First-principles data

At the DFT (PBEsol) level, rock-salt TiC in Fm-3m (+3% isotropic strain within the (111) plane) shows a lowest ω_opt(Γ) (< 0 if imaginary) of 465.2 cm⁻¹. At the r2SCAN meta-GGA level, CrNiSe2 in P-3m1 shows an average DOS within approximately ±0.2 eV of the Fermi level of 0.607 states/eV per atom, a ⟨v_F⟩ of 2.539 10⁵ m/s, a spin polarization around the Fermi energy of -82.57 % and a maximum local spin moment of 2.852 μ_B. At the DFT (PBEsol) level, TiReS2Se2 in P3m1 (remark: doubtful: it includes the strain energy of another functional's geometry) shows an E_f of -0.72 eV atom⁻¹. According to PET-MAD-S 1.6 (machine-learned potential), Sn5S4Se in Immm (-1% biaxial strain in the (001) plane) has a volume per atom of 25.0 Å³/atom. Experimentally, LaCo5 (CaCu5 type, P6/mmm) at ambient pressure has a = 5.1, c = 3.968 Å. Experimentally, LaCo5 (P6/mmm) at ambient pressure has a density of 8.03 g/cm³ (approximate). At the DFT (PBEsol) level, CaCu5-type LaCo5 (at 9 gigapascals) shows a lattice parameter along the a axis of 4.816 Å, a lattice constant c of 3.890 Å, a crystal density of 9.213 g/cm3, a mean distance to the closest neighbouring atom of 2.456 Å, a shortest bond length from Co to its first coordination sphere of 2.391 Å and a longest Co–X distance (X = first-shell neighbor) of 2.408 Å. According to DFT (PBE), Cd3Hg5S8 in P3m1 has a volume per atom of 26.0 Å³/atom. According to RPBE, PtPdNi2Si4 in Pm (+0.75% uniaxial deformation along [010]) has a volume per atom of 14.1 Å³/atom. According to DFT (PBE), Co3Ir2Si10 in R-3m (remark: doubtful: it includes the strain energy of another functional's geometry) has an E_f of -0.46 eV atom⁻¹. At the DFT (PBEsol) level, cubic CsPbBr3 in Pm-3m (uniaxially strained by +1.6% along [111], zero transverse strain) shows a theoretical electronic band gap of 1.47 eV. According to DFT (PBE), fcc Zr has an average DOS within approximately ±0.2 eV of the Fermi level of 1.505 states/eV per atom and a ⟨v_F⟩ of 4.811 10⁵ m/s. At the r2SCAN meta-GGA level, GeSi2 in P-3m1 (+2% isotropic strain within the (0001) plane) shows an electron band mass of 0.28 m_0. According to MACE-MPA-0 (machine-learned potential), Sr2AlNbO6 in P4/mmm has a volume per atom of 12.3 Å³/atom. At the MACE-MPA-0+D3(BJ) (machine-learned potential) level, W3MoSe5Te3 in Pm shows a bulk modulus K of 64 GPa. According to DFT-LDA, Cd3BiNAs2 in P-6m2 (at 1.5 gigapascals) has a theoretical electronic band gap of 0.00 eV. According to PBE+D3, CdBiO2Cl in P2_1/m has an electron band mass of 0.66 m_0. According to DFT (PBE), tetragonal PbTiO3 in P4mm (+1.5% uniaxial deformation along [100]) has a strain-induced change in total energy of 1.131 meV per atom and a stress along the uniaxial loading direction (positive for tension) of 1.730 GPa. In experiments on HfCo (primitive cubic, Pm-3m) at ambient pressure, a = 3.165 Å (powder, mechanically alloyed). At the DFT (PBEsol) level, B2 HfCo (at 12 gigapascals) (remark: not the ground state) shows a lattice parameter along the a axis of 3.042 Å, a crystal density of 14.01 g/cm3, a mean distance to the closest neighbouring atom of 2.634 Å, a shortest bond length from Co to its first coordination sphere of 2.634 Å, a longest Co–X distance (X = first-shell neighbor) of 2.634 Å and a volume change of -6.494 %. According to DFT (PBE), an ultrathin sheet of WMoS4 (biaxially strained in plane by -1%) has a conduction band minimum below the vacuum level of 3.97 eV. According to r2SCAN meta-GGA, NbTaO4 in Pmn2_1 has a crystal density of 7.908 g/cm3, a mean distance to the closest neighbouring atom of 1.991 Å, a lattice parameter along the a axis of 2.905 Å, a lattice constant b of 9.897 Å, a lattice constant c of 4.935 Å and a mean bond length between the Ta site and its 6 nearest neighbours of 2.033 Å. At the rigid-ion Morse (force field) level, Ba2ZrTiO6 in P4/mmm (+4.5% uniaxial deformation along [001]) (remark: doubtful) shows a strain-induced change in total energy of 18.51 meV per atom and a stress along the uniaxial loading direction (positive for tension) of 8.909 GPa. At the DFT (PBEsol) level, K2RbSbCl6 in Fm-3m shows a volume per atom of 36.1 Å³/atom. According to PET-MAD-S 1.6 (machine-learned potential), FeSi-type RuSi (+3% equibiaxial strain in (001), other strain components zero) (remark: without LO-TO splitting) has a highest optical phonon frequency at Γ of 383 cm⁻¹. According to PET-OMat-S (machine-learned potential), GeSi2O6 in C2 (+3% [010]/[100] shear strain) (remark: without LO-TO splitting) has a highest optical phonon frequency at Γ of 1093 cm⁻¹. According to r2SCAN meta-GGA, Heusler TiAlRu2 in Fm-3m (remark: without LO-TO splitting) has a highest optical phonon frequency at Γ of 330 cm⁻¹.